r2SCAN predicts that MnFe3Co3Pt (space group Pmm2) (+2.4% biaxial strain in the (010) plane, other dimensions held) has a calculated band gap of 0.00 eV. GLLB-SC gives 2H-germanium carbide (under biaxial strain of -2.25% in the (0001) plane) a calculated band gap of 3.57 eV. LDA predicts that MnHgBr<sub>6</sub> (space group C2/m, No. 12) has a calculated band gap of 0.00 eV. HSE06+D3 predicts that Ga<sub>4</sub>In<sub>2</sub>Te<sub>5</sub>Se (space group Cm, No. 8) (under biaxial strain of -3% in the (010) plane) has a calculated band gap of 1.37 eV. GLLB-SC predicts that Pb<sub>4</sub>MgSSe<sub>4</sub> (space group I4/m, No. 87) (under biaxial strain of -1% in the (001) plane) has a calculated band gap of 1.63 eV. PBEsol gives Cu2HgGeS2Te2 (space group C2) (on the lattice of Cu2HgSnS2Te2) a calculated band gap of 0.00 eV. HSE06 predicts that cadmium monoxide (space group P6<sub>3</sub>mc, No. 186) (pressure: 4 GPa) has a calculated band gap of 1.04 eV. Experiment gives CdO (phase not stated) at ambient pressure a band gap of 0.84 eV (100 K, indirect, thermoreflectance). r2SCAN+SOC predicts that CuTa (space group Pm-3m, No. 221) has a calculated band gap of 0.00 eV. HSE06 predicts that OsPbF<sub>6</sub> (space group R-3, No. 148) (remark: doubtful) has a calculated band gap of 1.99 eV. OFR2 predicts that ε-dititanium nitride ([001] axis strained uniaxially by -3%) has a calculated band gap of 0.00 eV. HSE06 gives SnHgCu<sub>2</sub>STe<sub>3</sub> (space group Cm, No. 8) ([010] axis strained uniaxially by +1%) (remark: doubtful) a calculated band gap of 0.40 eV. WC predicts that ZnSb<sub>2</sub>SeSCl<sub>2</sub> (space group Cm, No. 8) has a calculated band gap of 1.02 eV. HSE06 predicts that Pd<sub>4</sub>SrBa<sub>3</sub>Te<sub>4</sub> (space group C2, No. 5) has a calculated band gap of 0.94 eV. HSE06 gives HfTa2TiO8 (space group P2/m) a calculated band gap of 0.00 eV. PBE0-1/3 predicts that Li9NTe3 (space group Pm-3m) has a calculated band gap of 3.79 eV. PBEsol+DMFT gives CoIrZr<sub>6</sub> (space group I4/mmm, No. 139) (in the Ti<sub>6</sub>IrCo lattice) a calculated band gap of 0.00 eV.